Simulation summary

formula  symmetry  system  functional  surface energy σ [J m-2]
Y3PtAl3Ge2  P-62m  (10-10) surface, ending in Y over Ge  r2SCAN  1.05
CoZn13  C2/m  (110) surface, ending in Zn over 2 Zn  r2SCAN  1.07
FeRh4Si2  R-3m  (10-11) slab, Rh termination above Si, Rh and Fe  r2SCAN  2.14
ZrNb3O6  R-3  (21-34) slab, ZrNb3O6 termination above ZrNb3O6  r2SCAN  1.48
W17O47  P2/m  (10-2) slab, O termination above O  r2SCAN  0.77
Ni3B  Pnma  (100) slab, Ni termination above B  r2SCAN  2.82
MnTa4S8  P63/mmc  (0001) surface, ending in half a plane of Mn over 4 S  r2SCAN  0.48
BiIn3Te2  I4/mmm  (001) slab, Te termination above In  r²SCAN+rVV10  0.45
Sr2FeTaO6  P2_1/c  (10-1) slab, 2 O termination above O  r²SCAN+U  1.41
Ni2ZrSb  P63/mmc  (10-10) surface, ending in half a plane of Sb over Ni2Zr  r2SCAN  1.75
SrZnO2  Pnma  (102) slab, O termination above ZnO, Zn and O  r2SCAN  1.20
Ge2Te3  P-31m  (0001) slab, 3 Te termination above Ge  r²SCAN+rVV10  0.18
angelellite (Fe4O3(AsO4)2)  -  (1-11) slab, O termination above FeO  r²SCAN+U  0.73
TlBi2Cl7  P-1  (10-1) surface, ending in Cl over Cl and 3 Cl  r²SCAN+rVV10  0.18
LuB2C2  P4/mbm  (100) slab, a half layer of Lu termination above B  r2SCAN  2.35
m-LaNbO4  -  (110) slab, La termination above O  r2SCAN  1.06
SrAg2  Imma  (011) surface, ending in SrAg over Ag  r2SCAN  0.60
Ba2Cu3O5  Immm  (101) slab, Ba termination above O  r2SCAN  0.86
Ba2V3O9  P2_1  (10-1) slab, O (out of BaO) termination above Ba (out of BaO) and O  r2SCAN  0.73
Ba(SCN)2  C2/c  (100) slab, S termination above C  r2SCAN  0.18
Li2Sn5  P4/mbm  (110) slab, 2 Sn termination above Li  r2SCAN  0.46
Ag2HgSnTe2Se2  C2  (100) slab, a half layer of Ag termination above Te  r²SCAN+rVV10  0.30
SrMnO3  Pm-3m  (110) slab, a half layer of O termination above SrMnO  r²SCAN+U  1.37
Mg6SeS5  C2/m  (131) surface, ending in Mg6SeS5 over Mg6SeS5  r2SCAN  0.47
C2H8Cl2CuN4  C2/c  (100) slab, H termination above H, C, H, H and H  r²SCAN+rVV10  0.18
beta′-AgZn  Pm-3m  (111) surface, ending in half a plane of Ag over Zn  r2SCAN  1.14
SrPdSnGe2  I4mm  (100) slab, SrPdSnGe2 termination above SrPdSnGe2  r2SCAN  0.70
BaPt2Si2  C2/c  (001) slab, Si termination above Pt  r2SCAN  1.21
TbVB4  Pbam  (211) slab, TbVB4 termination above TbVB4  r2SCAN  2.47
NaZn(SO4)F  C2/c  (130) slab, 2 O termination above OF  r2SCAN  0.52
majindeite (Mg2Mo3O8)  -  (10-10) slab, a half layer of O termination above O  r²SCAN+U  2.16
SrTa2O6  Pnma  (100) surface, ending in 2 O over Sr  r2SCAN  1.35